First-principles data

| Crystal | Space group | Case | Method | Surface energy [J/m²] |
|---|---|---|---|---|
| monoclinic Ca2RuO4 | No. 14 | (010) surface, terminated by O over O and Ca2Ru | r2SCAN meta-GGA | 1.13 |
| CaNiGa4 | Cmcm | (112) surface, ending in Ga over Ni | r2SCAN meta-GGA | 1.02 |